DFT results

ordered W0.5Mo0.5O3, two-dimensional crystal, +1% uniaxial strain along a shortest lattice vector by PBEsol+U (remark: doubtful) => ionization potential 8.16 eV
Ge2PBr, two-dimensional crystal, +2.4% uniaxial strain along a shortest lattice vector by HSE06@PBE => ionization potential 5.79 eV
HfZrSn2Se8, sheet by r2SCAN+rVV10 => ionization potential 6.18 eV
CoCl2, sheet, +1.2% biaxial strain in its plane by r²SCAN => ionization potential 6.99 eV
butter of antimony, two-dimensional crystal by GGA-PBEsol => ionization potential 7.09 eV
CdI2, sheet by GGA-PBE => ionization potential 6.41 eV
germanium monosulfide, two-dimensional crystal, -2% biaxial strain in its plane by HSE06@PBE => ionization potential 5.16 eV
TaReS2Se2, two-dimensional crystal by GGA-PBEsol => ionization potential 5.46 eV
ordered W0.5Mo0.5Te2, two-dimensional crystal by r2SCAN+SOC => ionization potential 4.69 eV
PbBi2Se4, two-dimensional crystal by WC => ionization potential 6.05 eV
platinum diselenide, two-dimensional crystal, -0.75% biaxial strain in its plane by GGA-PBEsol => ionization potential 5.66 eV
ordered Mo0.5W0.5S2, two-dimensional crystal, +1.5% biaxial strain in its plane by GGA-PBEsol => ionization potential 5.83 eV